{"formula": "electron-induced dipolar dissociation of gaseous Si(SiH₃)F into F⁻ and Si(SiH₃)⁺", "xc": "CCSD(T)//ωB97X-D3(BJ)", "remark": "not checked against measurements", "0 K thermochemical threshold energy [eV]": 10.27}
{"formula": "amorphous InGaZnO₄ (a-InGaZnO₄)", "case": "O atom (neighbours Ga at 1.86 Å (which has 5 O), Ga at 1.88 Å (4 O), In at 2.31 Å (4 O), In at 2.42 Å (6 O); 3.77 Å from the defect) at an O vacancy (charge 0; the missing O was bonded to 3 In and 1 Zn; nearest metals In at 1.7 Å, Zn at 1.7 Å, In at 2.3 Å, In at 2.6 Å and Ga at 3.6 Å)", "xc": "r²SCAN", "remark": "not checked against measurements; a learned potential made the glass; with the core hole its sign may differ", "ΔEB(O 1s, initial state) with respect to the pristine-film O average [eV]": 0.28, "defect-induced initial-state shift in the O 1s binding energy of the same atom [eV]": -0.32}
{"formula": "wurtzite aluminum nitride", "sg": "P6₃mc, hexagonal", "case": "Nb on the Al site, at the chemical-potential limit giving the lowest formation energy, Δμ(Nb) = -0.49 eV, Δμ(Al) = -1.09 eV (elemental references)", "xc": "r2SCAN with HSE06 band edges", "remark": "not checked against measurements", "energy of formation for net charge +2 with the electron chemical potential at the VBM [eV]": -3.10, "energy of formation for net charge +1 with the electron chemical potential at the VBM [eV]": -0.19, "energy of formation for net charge 0 with the electron chemical potential at the VBM [eV]": 3.46, "energy of formation for net charge -1 with the electron chemical potential at the VBM [eV]": 8.66, "energy of formation for net charge -2 with the electron chemical potential at the VBM [eV]": 14.26, "formation energy with the Fermi level at midgap [eV]": 2.50}
{"formula": "WF6 adsorbed on α-quartz SiO2(0001) with 9.7 geminal silanols per nm²", "case": "coverage 0.70 per nm², intact", "xc": "r2SCAN+rVV10", "nearest nonbonded approach of adsorbate W to surface O [Å]": 3.73, "largest W-F bond length change upon adsorption [Å]": 0.010}
{"formula": "clean (0001) surface of ruthenium", "case": "reaction Hf(NEtMe)4 → C12H31HfN4* + H* (by C-H scission; Hf(NEtMe)4 = tetrakis(ethylmethylamido)hafnium) at a full inhibitor layer of butylphosphonic acid (bound by BuPO3H2 → PC4H10O3* + ½ H2; 5.7 per nm²), less one molecule per cell,, 1.57 nm² periodic slab, gas held at 10 Pa", "xc": "transition-state theory on optB88-vdW//r2SCAN+rVV10", "remark": "not checked against measurements; from a constrained structure, not a true saddle; the final products' energy is unknown; the reference layer relaxed to a lower form; with estimated vibrations", "log10(r_net / s⁻¹) per site at 150 °C, competing reactions neglected": -39.0, "log10(r_net / s⁻¹) per site at 250 °C, competing reactions neglected": -32.9, "log10(r_net / s⁻¹) per site at 350 °C, competing reactions neglected": -28.7}
{"formula": "amorphous Si₃N₄ with 4.3×10¹⁴ cm⁻² NH₂ and 4.3×10¹⁴ cm⁻² NH", "case": "MoCl5 adsorbed on a full inhibitor layer of acetic acid (bound by AcOH + NH2* → C2H3O2* + NH3; 4.3 per nm²), 1.16 nm² periodic slab, gas held at 10 Pa", "xc": "transition-state theory on optB88-vdW//r2SCAN+rVV10", "remark": "not checked against measurements; one patch of a glass that a learned potential made; the slab has a lower form; with estimated vibrations", "log10 of the fractional coverage of physisorbed or chemisorbed intact molecules in equilibrium with the gas at 400 °C, not counting reactions": -8.7}
{"formula": "pristine copper (111) substrate", "case": "Cl atom (in C3H7Cl2Si; bonded to Si, and to Cu of the surface) of reacted Si(nPr)Cl3 (split into C3H7Cl2Si (on Cu) and Cl (on Cu)), 1.14 nm⁻² coverage", "xc": "PBEsol ΔSCF on r2SCAN+rVV10 geometries", "remark": "its lab check passed, but had no case like this; other products may be lower", "Cl 2p3/2 XPS peak position on a Fermi-referenced binding-energy scale calibrated with one measured line [eV]": 198.96}
{"formula": "amorphous Al3Zr", "case": "melt-quenched", "xc": "LDA on PBEsol geometries", "remark": "a learned potential made the glass", "electronic density of states at the Fermi energy [states/(eV atom)]": 0.47, "energy above the I4/mmm crystal [eV/atom]": 0.255}
{"formula": "IrSi (iridium monosilicide)", "sg": "Pnma, orthorhombic", "case": "no deviation from stoichiometry", "xc": "PBEsol + transition-state theory with r2SCAN vibrations", "remark": "the same calculation in r2SCAN missed its lab check on diffusion in compounds; the perfect crystal would probably distort at 0 K; the crystal distorts easily, so it may depend on the cell; may not be converged with the cell's size; a lower path may exist", "local Arrhenius slope at 300 °C, as an activation energy, of the net-transport (not tracer) diffusivity of Ir in the b direction [eV]": 3.63, "log₁₀(Db / cm² s⁻¹) for net Ir transport at 100 °C (non-tracer)": -53.3, "log₁₀(Db / cm² s⁻¹) for net Ir transport at 300 °C (non-tracer)": -36.2, "log₁₀(Db / cm² s⁻¹) for net Ir transport at 400 °C (non-tracer)": -31.5}
{"formula": "Mo (molybdenum)", "sg": "Im3̄m, cubic", "case": "free-standing wire, 1.71 nm across and running along [110],, 65 atoms per unit cell", "xc": "RPBE on rescaled r2SCAN geometries", "remark": "not checked against measurements", "formation energy per atom relative to the parent bulk crystal at 0 K [eV atom⁻¹]": 0.660, "effective surface energy γ_eff at 0 K (excess energy per nominal area) [J m⁻²]": 2.84}
{"formula": "Ga dangling bond (backed by three N) with added H near the interface of SiO2 on the polar faces of Al0.25Ga0.75N", "case": "in Al₀.₂₅Ga₀.₇₅N, 0.5 Å from the metal-polar Al₀.₂₅Ga₀.₇₅N(0001)/SiO₂ interface (no. 1)", "xc": "HSE06", "remark": "one site in one model", "net spin magnetic moment in charge state +1 [μ_B]": 1, "largest atomic Hirshfeld spin population, on Ga, charge state +1 [μ_B]": 0.46}
{"formula": "gaseous InCpCl2⁻", "case": "doublet, rearranged, anion of: dichloro(cyclopentadienyl)indium", "xc": "ωB97X-D3(BJ)", "stockholder (Hirshfeld) charge on In [e]": 0.34, "net charge on each Cl atom from Hirshfeld population analysis [e]": -0.42, "Hirshfeld ρs(In)": 0.66, "Hirshfeld ρs per Cl atom": 0.09}